DFT results

HfIr₃B₄ (space group No. 147), neutral hafnium vacancy, vs. pure elements, 48 atoms/cell by rev-vdW-DF2 (remark: doubtful: it includes the strain energy of another functional's geometry) => defect formation energy 3.0 eV
Ta₂Mo₂S₃Se₅ (space group No. 156), neutral tantalum vacancy (next to 3 S and 3 Se), vs. pure elements, 36 atoms/cell by HSE06 hybrid DFT (remark: doubtful: it includes the strain energy of another functional's geometry) => defect formation energy 4.6 eV
NaBa₄B₃N₆ (space group No. 229), neutral native nitrogen interstitial, vs. pure elements, 28 atoms/cell by HSE06 hybrid DFT (remark: doubtful: it includes the strain energy of another functional's geometry) => defect formation energy 2.5 eV
Y₄IrTe₃ (space group No. 65), neutral yttrium vacancy (next to 1 Ir and 5 Te), vs. pure elements, 32 atoms/cell by optB88-vdW (remark: doubtful: it includes the strain energy of another functional's geometry) => defect formation energy 1.8 eV